HSE06 run on monoclinic hafnium oxide, silver interstitial defect (Ag_i), charge +2, spin 1/2, about Ci symmetry, nucleus: O with 1 Ag at 2.07 Å and 3 Hf at 2.13 to 2.23 Å, 2.07 Å from the atom with the most spin, mean of 2 alike finished: smallest-magnitude principal value of the ¹⁷O hyperfine tensor = -4.33 MHz, oxygen-17 hyperfine interaction tensor eigenvalue with the middle absolute value = -4.53 MHz, oxygen-17 hyperfine interaction tensor eigenvalue farthest from zero = -84.9 MHz, core correction A_1c to the ¹⁷O Fermi-contact hyperfine coupling = 22.7 MHz
RPBE run on diffusion of the F interstitial or interstitialcy along the Σ3 (111)[1-10] symmetric tilt grain boundary in rock-salt TiN (remark: not checked against measurements) finished: ΔE_m ([1-10]) = 2.03 eV, ΔE_m ([11-2]) = 2.03 eV, lowest activation energy for migration along the boundary minus that in the bulk = 1.09 eV, migration barrier in the easiest direction minus the bulk's, plus the segregation energy = -0.80 eV
r2SCAN+rVV10 run on bare Si0.75Ge0.25(001)-2×1, band of the antisymmetric deformation of SiH3 bonded to Si (2 modes per cell) at the reacting site after the step SiH4(g) → SiH3* + H* (at the two atoms of one dimer (bare Si and bare Si)), supercell cross-section 2.4 nm² (remark: not checked against measurements; the product may have lower forms) finished: IR intensity per cell with the field normal to the surface = 4.4 km/mol
harmonic transition-state theory on r2SCAN+rVV10//rev-vdW-DF2 run on bond-breaking step Al(C2H5)3* → Al(C2H5)2* + C2H5* on the Al/Cu-terminated (101) slab of θ-CuAl2 (remark: the same calculation in rev-vdW-DF2 missed its lab check on barriers; it probably has a faster way to split; no saddle, as the path falls straight to the products) finished: log10(k_f/s⁻¹) at 200 °C = 11.2, log10(k_f/s⁻¹) at 300 °C = 11.4, log10(k_f/s⁻¹) at 400 °C = 11.4, log10 of the site-normalized backward rate constant in s⁻¹ at unit coverages, 300 °C = 7.3, log10 of the reactive sticking coefficient at 300 °C = 0.0
r2SCAN ΔSCF run on monoclinic zirconia, gold-on-zirconium substitution (AuZr), charge -1, atom: O with 1 Au at 1.96 Å and 2 Zr at 2.05 to 2.22 Å, 2.0 Å from the defect (remark: such values missed their lab check) finished: O 1s BE shift referenced to the same crystallographic site in the pristine host = 0.17 eV, O 1s binding energy minus its site-averaged value in the defect-free lattice = -0.05 eV, initial-state component of the oxygen 1s XPS chemical shift, referenced to the same crystallographic site in the defect-free host = 0.48 eV, screening contribution to the O 1s binding-energy shift with respect to the corresponding site in the pristine crystal = -0.31 eV
DD-r2SCAN run on corundum (alumina), zirconium–hydrogen complex (Zr_Al–H_i), ground-state structure at each charge state q (remark: not checked against measurements) finished: relaxation volume at charge -1, Fermi level at the top of the valence band = 15.8 Å³, Ω_rel for q = -1 with E_F at the conduction-band minimum = 7.8 Å³
r2SCAN+rVV10 run on lone Pb adatom on a suspended 1T-PtSe2 sheet, one layer thick, with a single Pt vacancy, relaxed adsorption geometry, approach from above (remark: the atom pulls one of the sheet's from its place) finished: net Bader charge of Pb = 0.80 e, local magnetic moment on the Pb atom from Hirshfeld partitioning = 0.00 Bohr magnetons, M_tot = 0.0 Bohr magnetons, nearest-neighbor Pb–Se distance = 2.78 Å
HSE06 ΔSCF on r2SCAN+rVV10 geometries run on clean (10-10)-oriented AlN surface, N atom (in C6H18N3Ti; bonded to 2 C and Ti) of the adsorbed product of the step Ti(NMe2)4 → Ti(NMe2)3* + NMe2*, coverage = 1.08/nm2 (remark: not checked against measurements; the product may have lower forms) finished: N 1s photoemission binding-energy shift ΔE_b from the N site bonded to 2 C and Ti in an isolated TDMAT molecule = 0.09 eV
rev-vdW-DF2 run on dissociation of adsorbed SiH2I2 into adsorbed SiHI2 and H on F-covered, Si-terminated tetragonal WSi2(112) (14.5 F nm⁻²), cell cross-section 1.24 nm^2 (remark: this method missed its lab check on clean surfaces' barriers; the layer has a lower arrangement that the search missed; the surface itself rearranges; counts from the reactant's rearranged layer; may include a further rebuilding of the surface; only an estimate, as no saddle converged) finished: transition-state energy relative to the gas-phase reactant = 1.09 eV, change in apparent activation energy relative to the clean surface, both measured from the gas phase = 1.53 eV
r2SCAN+rVV10//rev-vdW-DF2 run on reaction Ti(CH3CH(CH3)O)* → Ti(CH3C(CH3)O)* + H* on Si/Ti-terminated C54-TiSi2(131) (axes a < b < c) (remark: this method puts whole depositions too far uphill) finished: ΔE_r (each adsorbed species calculated separately) = 0.37 eV
PBEsol on HSE06 geometries run on 4H-SiC in P63mc, Sc on Si's site next to interstitial F, 4H polytype, charge +1, spin 1/2, on the quasi-cubic site of Si, about Cs symmetry, nucleus: C with 4 Si at 1.87 to 1.90 Å, 2.75 Å from the atom with the most spin, mean of 2 alike finished: isotropic ¹³C hyperfine coupling constant = 7.92 MHz, b(¹³C) (where A∥ = a + 2b) = 6.58 MHz, net unpaired spin inside the atomic Voronoi polyhedron = 0.060 electrons
rev-vdW-DF2 run on clean Mo(110) surface, band of the torsion of CH3 bonded to three Mo (mixed with the rock of CH3 bonded to three Mo; one mode per cell) at the reacting site after the step AlMe2(OiPr) → AlMe(OiPr)* + Me*, supercell cross-section 1.1 nm² (remark: not checked against measurements; the product may have lower forms) finished: IR intensity per cell with the field normal to the surface = 0.0 km/mol
r2SCAN run on Ru (ruthenium) in P6_3/mmc, no. 194, pair of Cu atoms, each substituting for Ru,, supercell of 96 sites, pair distance 2.69 Å, ideal sites 2.71 Å apart, 4 shared host neighbours finished: excess relaxation volume of the pair over the two separated defects combined = 0.0 Å³, largest displacement among the host lattice atoms = 0.03 Å, Cu Bader charge = 0.05 e, shortest Cu-Ru interatomic distance = 2.65 Å, displacement of Cu from the ideal lattice site = 0.01 Å
r2SCAN run on non-crystalline In–Ga–Zn oxide with [In]:[Ga]:[Zn] = 2:1:1, O atom (bonded to 2 In and 1 Ga at 1.88 to 2.25 Å), melt-quench model no. 8, without defects (remark: such values missed their lab check; a learned potential made the glass) finished: C_Q (e²qQ/h) of ¹⁷O = 3.34 MHz, quadrupolar asymmetry parameter η_Q = 0.35
HSE06 on r2SCAN+rVV10 geometries run on a bilayer of BiTeI (Te-Bi-I from the bottom) in AbC BcA stacking, sites lettered from the bottom, anions in capitals (remark: not checked against measurements) finished: E_VBM − E_vac (top-side vacuum, k at 0.24 of Γ→K) = -6.376 eV, layer 1 contribution to the VBM (layers counted from the bottom) = 6 %, layer 2 contribution to the VBM (layers counted from the bottom) = 94 %, CBM energy at the Γ point referenced to the top-surface vacuum level = -4.704 eV, share of the CBM partial charge density in layer 1 from the bottom = 91 %, share of the CBM partial charge density in layer 2 from the bottom = 9 %
LAK on r2SCAN geometries run on non-crystalline In-Ga oxide of metal composition In:Ga = 1:2, In atom (bonded to 6 O; 2.71 Å from the defect) at interstitial H (charge -1; as a hydroxyl; nearest metals Ga at 2.5 Å, In at 2.7 Å, Ga at 2.8 Å, Ga at 3.0 Å and In at 3.1 Å) (remark: such values missed their lab check, which had only other elements; a learned potential made the glass; metals trap two of the electrons, and in HSE06 such forms are almost never as stable as charge +1) finished: ¹¹⁵In nuclear quadrupole coupling constant (C_Q) = -110 MHz
harmonic transition-state theory on optB88-vdW//rev-vdW-DF2 run on the reaction Co(tmeda)Cl2* → Co(tmeda)Cl* + Cl* on Si-terminated CoSi2(111) precovered with 8.1 H per nm², 1.49 nm² cell, tmeda: tetramethylethylenediamine (remark: the same calculation in rev-vdW-DF2 missed its lab check on clean surfaces' barriers; an adsorbed state may be short-lived; it may split as it lands; the layer has a lower arrangement that the search missed; the barrier may be far too high, as the path may not begin at the reactant's lowest pose; the barrier may be far too high, as the top wasn't joined to the reactant; no saddle, as the path falls straight to the products; may be too fast, as any rise to the separated fragments isn't counted) finished: log10(k_f/s⁻¹) at 200 °C = 8.4, log10(k_f/s⁻¹) at 300 °C = 9.0, log10(k_f/s⁻¹) at 400 °C = 9.4
PBEsol on r2SCAN geometries run on an extra Sb atom in amorphous NbN, relaxed from the largest voids, mean over sites (remark: the same calculation in r2SCAN missed its lab check; a learned potential made the glass; other atoms move most in some hops; an estimate, as the glass settled further at some sites; the glass settled further at some sites; single hops understate the barrier to diffusion) finished: saddle-point solution energy of the lowest-barrier hop vs. bulk Sb = 3.60 eV
G0W0@ωB97X-D3(BJ)//ωB97X-D3(BJ) run on gaseous Co(SiCl3)(CO)4, name: tetracarbonyl(trichlorosilyl)cobalt (remark: not checked against measurements) finished: negative of the energy of occupied level 13 relative to vacuum, counted from the highest, degenerate levels grouped = 16.5 eV, negative of the energy of occupied level 14 relative to vacuum, counted from the highest, degenerate levels grouped = 17.0 eV, negative of the energy of occupied level 15 relative to vacuum, counted from the highest, degenerate levels grouped = 17.3 eV, negative of the energy of occupied level 16 relative to vacuum, counted from the highest, degenerate levels grouped = 18.0 eV, negative of the energy of occupied level 17 relative to vacuum, counted from the highest, degenerate levels grouped = 19.5 eV, negative of the energy of occupied level 18 relative to vacuum, counted from the highest, degenerate levels grouped = 20.3 eV
TASK on r2SCAN geometries run on AlSb (F-43m) with Si on 6.25% of the Sb sites (1.1×10²¹ cm⁻³), periodic array of neutral dopants, at the undoped r2SCAN+rVV10 lattice, no spin-orbit coupling (remark: not checked against measurements) finished: p/N_A = 1
r2SCAN run on interstitial H near the SiO2/Si(001) interface under 1.5% biaxial tensile strain, 1.2 Å into the amorphous SiO2 from interface 1, bonded to 1 Si at charge +1, bonded to 1 H at charge -1, Fermi level at the VBM of Si, against H2 molecules (remark: one site in one model; includes a wider rearrangement of the stack; not checked against measurements) finished: formation energy, charge state +1 = 0.11 eV
B2GP-PLYP-D3(BJ)//ωB97X-D3(BJ) run on gas-phase dissociative ionization e⁻ + MoO(NMe2) → MoO + NMe2⁺ (rearranged) + 2 e⁻ (remark: not checked against measurements) finished: reaction threshold energy from thermochemistry at 0 K = 9.51 eV
HSE06-D3(BJ)//r2SCAN+rVV10 run on hydroxylated anatase TiO2(001) with 4.7×10¹⁴ cm⁻² terminal OH groups, reaction O-H* + TiCp2Me2 → O-Ti(C5H5)2Me* + CH4 (first ligand exchange), periodic surface cell, 1.28 nm² (remark: not checked against measurements) finished: pre-reaction adsorption energy, negative when bound = -0.94 eV, energy of the separated products relative to the separated reactants = -2.46 eV, E_rxn with the gaseous product still adsorbed, relative to the separated reactants = -2.70 eV, energy needed to release the adsorbed product into the gas phase = 0.24 eV
r2SCAN run on metal-insulator-metal stack (amorphous SiO2, TiN(001) electrodes, O excess of 1.7 atoms/nm²), Si atom (bonded to 2 O at 1.66 to 1.76 Å, 1 N at 1.93 Å and 1 Ti at 2.56 Å; 2.9 Å from the defect's centre; 2.0 Å into the amorphous SiO2 from the electrode's outer plane) at H on O's site (2.0 Å into the amorphous SiO2 from the electrode's outer plane) in a stack (remark: one small model of the interface) finished: Bader partial charge q of silicon (ground state) = 1.91 e, increase in electron population on the core-hole atom from states within about 1 eV of the Fermi energy = 0.04